{"compound": "amorphous 1:3:6 indium-gallium-zinc oxide", "system": "Zn atom (bonded to 4 O at 1.93 to 2.05 Å), defect-free, quenched sample 8", "method": "r²SCAN with semicore states", "remark": "such values missed their lab check; a learned potential made the glass", "quadrupole coupling C_Q of ⁶⁷Zn [MHz]": -18.7}